Calculated properties

amorphous InGaZnO4 of low density (5.53 g/cm³), Ga atom (bonded to 4 O at 1.79 to 1.92 Å), defect-free, quenched sample 8
functional: LAK on r²SCAN geometries
remark: such values missed their lab check; a learned potential made the glass
quadrupole coupling C_Q of ⁷¹Ga: 26.4 MHz